Computed values

H interstitial in amorphous In-Hf-Zn-O (In:Hf:Zn = 3:1:2), 145-atom sample no. 2 by HSE06 (remark: a learned potential made the glass; the activation energy is too high, to judge by measurements on In-Ga-Zn oxides) => long-range migration barrier from the deepest site (charge +1) 1.18 eV
H interstitial in amorphous In-Si-O (In:Si = 14:1), 152-atom sample no. 3 by DD-PBE0 (remark: a learned potential made the glass; the activation energy is too high, to judge by measurements on In-Ga-Zn oxides) => long-range migration barrier from the deepest site (charge +1) 1.26 eV
H interstitial in amorphous In-Ga-O (In:Ga = 2:1), 180-atom sample no. 3 by r2SCAN (remark: a learned potential made the glass; the activation energy is too high, to judge by measurements) => long-range migration barrier from the deepest site (charge +1) 1.33 eV
H interstitial in amorphous In-Sn-Zn-O (In:Sn:Zn = 4:1:1), 150-atom sample no. 3 by DD-PBE0 (remark: a learned potential made the glass; the activation energy is too high, to judge by measurements on In-Ga-Zn oxides) => long-range migration barrier from the deepest site (charge +1) 1.41 eV
an O vacancy in amorphous In-Ga-Zn oxide (In:Ga:Zn = 3:2:1), 174-atom sample no. 6 by r2SCAN (remark: a learned potential made the glass; not checked against measurements; corrected for the glass's own relaxation) => long-range migration barrier from the deepest site (charge +2) 1.47 eV
H interstitial in amorphous Sn-Zn-O (Sn:Zn = 1:2), 154-atom sample no. 4 by HSE06 (relaxed in HSE06) (remark: a learned potential made the glass; the activation energy is too high, to judge by measurements on In-Ga-Zn oxides) => long-range migration barrier from the deepest site (charge +1) 1.06 eV
H interstitial in amorphous In-W-Zn-O (In:W:Zn = 3:1:2), 155-atom sample no. 1 by HSE06 (relaxed in HSE06) (remark: a learned potential made the glass; the activation energy is too high, to judge by measurements on In-Ga-Zn oxides) => long-range migration barrier from the deepest site (charge +1) 1.10 eV